Simulation summary

compound & system & functional & remark & result \\
\hline
single ruthenium adatom on Cu(111) whose surface layer is a quarter Ir & - & r²SCAN+rVV10 & the added element's arrangement is assumed & nearest-neighbor Cu distance at the saddle point of the minimum-barrier hop 2.28 Å; transition-state height above the clean surface's topmost atom, for the lowest-barrier hop 1.45 Å; Bader charge at the transition state of the lowest-barrier hop 0.20 e; abs(m$_s$) of the adatom from Hirshfeld partitioning, saddle point of the lowest-barrier hop 2.30 Bohr magnetons \\
W(110) with adsorbed CH$_3$C(C)CH$_3$ & - & rev-vdW-DF2 & - & q$_{Bader}$(ads) -0.99 e; adsorption-induced work function change at a coverage of one adsorbate per 1.14 nm² -0.45 eV; ω$_{max}$ of the adsorbate (harmonic) 3006 cm⁻¹ \\
the gas-phase dissociative ionization e⁻ + NtBu → tBu + N⁺ + 2 e⁻ & parent molecule: tert-butylnitrene & r²SCAN-D4//ωB97X-D3(BJ) & not checked against measurements & minimum energy thermochemically required for the reaction at 0 K 17.75 eV \\
reactant-side complex (gas-phase ligand exchange, SnCl$_4$ + AlI$_3$ → SnCl$_3$I + AlClI$_2$) & spin singlet & ωB97X-D3(BJ) & - & Sn–Cl distance (bond broken in the reaction) 2.50 Å; Sn-Cl Mayer bond order (bond broken by the reaction) 0.60; Al–I distance (bond broken in the reaction) 2.57 Å; Al-I Mayer bond order (bond broken by the reaction) 0.76; Sn–I separation for the bond created by the reaction 2.87 Å; Mayer bond order (MBO) of the Sn–I bond created during the reaction 0.66 \\